Q: What does PBEsol give for magnesium silicide (#225) (+2.4% strain along the [111] axis, no transverse cell relaxation)?
A: The energy relative to the unstrained cell is 4.253 meV/atom and the uniaxial stress, positive in tension is 2.628 GPa.